Simulation summary

crystal, symmetry, case, functional, remark, result
Nb3Al, Pm-3n, "free-standing 0.83 nm diameter [100] nanowire, wire stoichiometry Al4Nb12, 16 atoms in the 1D unit cell", PBEsol on rescaled r2SCAN geometries, not checked against measurements, "formation energy per atom relative to the parent bulk crystal at 0 K 1.315 eV atom⁻¹; energy relative to bulk, normalised to the nominal surface area (T = 0 K) 2.52 J m⁻²"
α-cristobalite SiO2(101) with 4.9 single silanols per nm², -, "band of the O-H stretch of OH bonded to Ga and Si (one mode per cell) at the reacting site after the step Ga-O-H* + HfCl4 → Ga-O-HfCl3* + HCl (earlier: GaMe3 binds at O-H and loses Me as CH4, then H2O replaces the grafted group's Me with OH, releasing CH4 (twice)), 1.6 nm² cell", rev-vdW-DF2, not checked against measurements; the product may have lower forms, IR intensity per cell with the field normal to the surface 20 km/mol